Computed values

According to LAK on r2SCAN geometries, a Zn atom (bonded to 4 O at 1.94 to 2.00 Å) in a-InGaZnO$_{4}$ (cooling rate 270 K/ps) (quenched structure 4, no defects) (remark: such values missed their lab check; a learned potential made the glass) has a quadrupole coupling C_Q of ⁶⁷Zn of -12.4 MHz.
According to r2SCAN, a Zn atom (bonded to 4 O; 3.96 Å from the defect) at an O vacancy (charge +2; the missing O was bonded to 3 In and 1 Zn; nearest metals Zn at 1.7 Å, In at 2.6 Å, In at 2.7 Å, In at 2.8 Å and Zn at 3.2 Å) in amorphous In-Zn-O with In:Zn = 1:3 (remark: such values missed their lab check; a learned potential made the glass; includes a lasting rearrangement of the glass) has a quadrupole coupling C_Q of ⁶⁷Zn of 24.9 MHz and a field-gradient asymmetry η of 0.55.
According to LAK on r2SCAN geometries, a Zn atom (bonded to 4 O at 1.96 to 2.05 Å) in In-Ga-Zn oxide (amorphous, 1:1:4 metal atomic ratio) (quenched structure 3, no defects) (remark: such values missed their lab check; a learned potential made the glass) has a quadrupole coupling C_Q of ⁶⁷Zn of 20.2 MHz.
According to HSE06 on r2SCAN geometries, a Zn atom (bonded to 5 O at 1.91 to 2.34 Å) in In-Ga-Zn oxide (amorphous, 2:1:2 metal atomic ratio) (quenched structure 3, no defects) (remark: such values missed their lab check; a learned potential made the glass) has a quadrupole coupling C_Q of ⁶⁷Zn of -24.9 MHz.